DFT results

amorphous In-Ga-Zn oxide (In:Ga:Zn = 5:1:3), In atom (with a share of the trapped electrons; neighbours O at 2.09, 2.17, 2.28 and 2.35 Å; nearest metal In at 2.76 Å; 1.84 Å from the defect) at an O vacancy with one H 2.4 Å away (charge -1; as H on metal; the missing O was bonded to 2 In, 1 Ga and 1 Zn; the metals nearest to the vacant site are In at 1.5 Å, In at 1.8 Å, Zn at 2.6 Å, Ga at 2.9 Å and Zn at 3.7 Å)
functional: r2SCAN
remark: a learned potential made the glass; it may ionize in a larger cell; metals trap two of the electrons, and in HSE06 such forms are almost never as stable as charge +1
change in atomic-sphere s occupancy Δn_s (same atom, with the defect minus without): 0.12

loss of one H atom from adsorbed CH3CH2CH2 to the Si/Ti-terminated Ti5Si3(0001) surface, leaving CH3CHCH2* and H*
functional: harmonic transition-state theory on RPBE//rev-vdW-DF2
remark: the program warned about an electronic state
log10 k_fwd (s⁻¹) at 200 °C: 4.4
log10 k_fwd (s⁻¹) at 300 °C: 5.9
log10 k_fwd (s⁻¹) at 400 °C: 7.0
common logarithm of the rate constant of the back reaction in s⁻¹ per site, at 300 °C and unit coverages: -0.2

a-In–Ga–Zn–O with cation ratio In:Ga:Zn = 1:2:1, O atom (bonded to 2 In and 2 Zn; 3.98 Å from the defect) at interstitial H (charge -1; as a hydroxyl; nearest metals Zn at 2.2 Å, Ga at 2.2 Å, In at 2.7 Å, Zn at 2.8 Å and Ga at 3.1 Å)
functional: LAK on r2SCAN geometries
remark: such values missed their lab check; a learned potential made the glass; metals trap two of the electrons, and in HSE06 such forms are almost never as stable as charge +1
¹⁷O NMR quadrupolar coupling parameter C_Q: -2.07 MHz

HCl adsorbed on (112)-oriented, Si-terminated tetragonal WSi2 after prior adsorption of 14.5 O atoms/nm², 1.24 nm² cell
functional: r2SCAN+rVV10//rev-vdW-DF2
remark: the same calculation in rev-vdW-DF2 missed its lab check on clean surfaces; the surface itself rearranges; an adsorbed state may be short-lived; only a state on top of the layer, and a chemisorbed one may have been missed; the layer has a lower arrangement that the search missed; may include a further rebuilding of the surface
ΔE_ads (negative for stable adsorption): -0.30 eV

shorted FeCAP made of (001)-oriented Pca21 ZrO2 and W(110) electrodes, 8 cation planes thick, bcc W strained to fit the film, abrupt single-domain model, polarization counted from cubic fluorite, with 1/2 O added for each outermost cation at its top interface, polarized away from the top interface, planes counted from the interface that the polarization points away from
functional: r2SCAN+rVV10
remark: not checked against measurements
cation ⟨q_Bader⟩ in cation layer 1: 2.58 e
cation ⟨q_Bader⟩ in cation layer 2: 2.68 e
cation ⟨q_Bader⟩ in cation layer 3: 2.68 e
cation ⟨q_Bader⟩ in cation layer 4: 2.68 e
cation ⟨q_Bader⟩ in cation layer 5: 2.68 e
cation ⟨q_Bader⟩ in cation layer 6: 2.68 e

added carbon atom in amorphous W2N, mean over cells, no tunneling
functional: RPBE + harmonic transition-state theory on rescaled r2SCAN geometries and vibrations
remark: not checked against measurements; the glass itself settled at a site, which makes this unsure; a most stable site has a host atom moved to another place, and a lower one may have been missed; for H in metallic glasses such barriers are mostly above the measured ones; a learned potential made the glass; may be off by several orders of magnitude
decimal logarithm of diffusivity D in m²·s⁻¹ at T = 25 °C: -54.5
decimal logarithm of diffusivity D in m²·s⁻¹ at T = 100 °C: -44.9
decimal logarithm of diffusivity D in m²·s⁻¹ at T = 400 °C: -27.8

a-In–Ga–Zn–O with cation ratio In:Ga:Zn = 3:1:1, O atom (bonded to 4 In; to 3 In and 1 Ga without the defect; 2.18 Å from the defect) at an O vacancy with one H 2.8 Å away (charge -1; as H on metal; the missing O was bonded to 3 In and 1 Ga; the metals nearest to the vacant site are Ga at 1.4 Å, In at 2.0 Å, In at 2.5 Å, In at 3.6 Å and Ga at 3.9 Å)
functional: LAK on r2SCAN geometries
remark: such values missed their lab check; a learned potential made the glass; metals trap two of the electrons, and in HSE06 such forms are almost never as stable as charge +1
¹⁷O NMR quadrupolar coupling parameter C_Q: 3.36 MHz

free-standing (101) slab of tetragonal (P42/nmc) HfO2 with 6 cation layers, indexed on a 3.6 × 3.6 × 5.2 Å cell, bare, doped with 2 In for Hf and 1 O vacancy per 45 Å² cell, dopants in the outermost cation layer
functional: r2SCAN+rVV10
remark: this method missed its lab check; includes the doped film's leaving its phase; the doped film is only metastable with the dopants in the middle; includes a rearrangement of a face with the dopants in the middle
In segregation energy relative to the film center, negative when favorable: -1.097 eV per In

4H-silicon carbide, substitutional boron on the carbon site next to substitutional chlorine on the carbon site (B(C)–Cl(C)), in its lowest form at each charge
functional: HSE06
remark: not checked against measurements
minimum eigenvalue of the elastic dipole tensor P(q = +1), electron chemical potential at the VBM (positive for a defect that expands the host): 20.2 eV
middle eigenvalue of the elastic dipole tensor, charge state +1, E_F at the valence band maximum (positive for lattice expansion): 24.0 eV
largest elastic dipole eigenvalue at charge +1, Fermi energy at the valence-band maximum (positive if the lattice expands): 24.7 eV

initially bare tetragonal SrTiO3(001), SrO-ended, after replacing 7.4 O per nm² by S, 1.21 nm² cell
functional: HSE06//r2SCAN+rVV10
remark: a rebuilt layer, which a real surface needn't reach
energy of the highest occupied electronic state in the slab's upper half, with the vacuum level at zero: -5.58 eV
conduction band minimum of the slab's upper half relative to vacuum: -3.52 eV

zinc blende GaN co-doped with 25% Mg and 8.33% Mo on the cation sites, stress-free, one quasi-random Ga32Mg12Mo4N48 cell
functional: r2SCAN+rVV10
remark: not checked against measurements
unit-cell edge length a: 4.564 Å

tetragonal Ti2N (dititanium nitride) [P42/mnm, no. 136], boron interstitial (B(i)), most stable site, B next to 6 Ti and 2 N
functional: r2SCAN
net Bader charge of boron: -1.66 e
QTAIM atomic basin volume of B: 12.9 Å^3